DFT results

crystal & symmetry & case & functional & remark & result \\
\hline
NbWMn4 & P-3m1, trigonal & +3% biaxial strain in the (0001) plane, other dimensions held & DFT (PBEsol) & doubtful: the average over energy may be far from the value at the Fermi level itself, and can even change the other way & density of states N(E) averaged over approximately EF ± 0.4 eV 1.479 states/eV per atom \\
RuIrNi4Al2C & P4/mmm, tetragonal & +3.6% uniaxial strain along [110], other dimensions held & DFT (r2SCAN) & - & density of states N(E) averaged over approximately EF ± 0.4 eV 0.622 states/eV per atom; elastic strain energy 14.12 meV/atom; σ (uniaxial, tension positive) 10.17 GPa \\
Sr3NbFe2S9 & P-3m1, trigonal & - & DFT (r2SCAN) & - & density of states N(E) averaged over approximately EF ± 0.4 eV 0.433 states/eV per atom; spin polarization near EF -30.33 %; highest spin magnetic moment among all atomic sites 3.337 μ_B \\
TiNb3S8 & P-3m1, trigonal & - & HSE06+D3(BJ) & - & density of states N(E) averaged over approximately EF ± 0.4 eV 0.338 states/eV per atom \\
Mn2CuAu3 & Cmmm & +2.4% shear strain between [001] and [100] & DFT (PBEsol) & - & density of states N(E) averaged over approximately EF ± 0.4 eV 0.606 states/eV per atom; highest spin magnetic moment among all atomic sites 3.787 μ_B; elastic strain energy 2.144 meV/atom; shear stress 1.907 GPa \\
Cd2Bi2O7 & C2/m & - & vdW-DF-cx & - & density of states N(E) averaged over approximately EF ± 0.4 eV 0.329 states/eV per atom \\
In2Al4N3As3 & Cm & - & optPBE-vdW & - & density of states N(E) averaged over approximately EF ± 0.4 eV 0.085 states/eV per atom \\
Pb2CdSnTe4 & Cccm, orthorhombic & - & LAK & - & density of states N(E) averaged over approximately EF ± 0.4 eV 0.066 states/eV per atom \\
Sn4Si3 & R3m & +2% biaxial strain in the (0001) plane & DFT (r2SCAN) & - & density of states N(E) averaged over approximately EF ± 0.4 eV 0.073 states/eV per atom; elastic strain energy 8.340 meV/atom; ⟨σ∥⟩ (tension positive) 2.312 GPa \\
ZrTaGaC & P3m1 & - & DFT (PBEsol) & - & density of states N(E) averaged over approximately EF ± 0.4 eV 0.324 states/eV per atom \\
MgZrRuRh & P-42m, tetragonal & - & r²SCAN+rVV10 & - & density of states N(E) averaged over approximately EF ± 0.4 eV 0.480 states/eV per atom \\
CrPt3As2 & Ibam & - & r²SCAN+rVV10 & not the ground state & density of states N(E) averaged over approximately EF ± 0.4 eV 0.538 states/eV per atom; spin polarization near EF 0.87 %; highest spin magnetic moment among all atomic sites 2.834 μ_B \\
MoCoGe & Pnma, orthorhombic & on the lattice of NbCoGe & AM05 & - & density of states N(E) averaged over approximately EF ± 0.4 eV 0.910 states/eV per atom \\
Sc5Ge3 & P6_3/mcm, hexagonal & +2.4% uniaxial strain along [1-100], other dimensions held & r²SCAN+rVV10 & - & density of states N(E) averaged over approximately EF ± 0.4 eV 0.596 states/eV per atom; elastic strain energy 7.301 meV/atom; σ (uniaxial, tension positive) 4.778 GPa \\
Zr3W3C5 & Cm & -1% biaxial strain in the (001) plane & DFT (r2SCAN) & - & density of states N(E) averaged over approximately EF ± 0.4 eV 0.354 states/eV per atom; elastic strain energy 3.749 meV/atom; ⟨σ∥⟩ (tension positive) -4.669 GPa \\
SiGe8C7 & P3m1 & - & rev-vdW-DF2 & - & density of states N(E) averaged over approximately EF ± 0.4 eV 0.224 states/eV per atom \\